Calculated properties

Calculations on polar orthorhombic (Pca21) Hf0.5Zr0.5O2 with V on 12.5% of the cation sites and N on 6.25% of the anion sites (stress-free, one quasi-random Hf14Zr14V4O60N4 cell, single domain, axis 1 the long one and 3 along the polarization as counted from fluorite) with HSE06 hybrid DFT (remark: not checked against measurements; the polar phase is strongly distorted) yield a 33 component of the piezoelectric stress tensor e of -2.23 C m⁻², a 31 component of the piezoelectric stress tensor e of -3.34 C m⁻², a 32 component of the piezoelectric stress tensor e of -1.38 C m⁻², a 15 component of the piezoelectric stress tensor e of -0.62 C m⁻² and a 24 component of the piezoelectric stress tensor e of 0.42 C m⁻².